Simulation summary

Task: estimate the RPBE ΔSCF on r²SCAN+rVV10 geometries result for a surface Mo atom (bonded to 10 Mo, and to 2 C of the adsorbate; 0.1 Å above the adsorbate-free surface's top heavy atom) beside intact adsorbed 2,2,6,6-tetramethyl-3,5-heptanedione (enol) on bare Mo(110) (coverage 0.65 per nm²) (remark: its lab check passed, but had no case like this).
Answer: core-level Mo 3d5/2 binding energy (from the Fermi level, calibrated to one measured line) 227.64 eV and core-level Mo 3d5/2 binding-energy shift (relative to the substrate's own line) -0.26 eV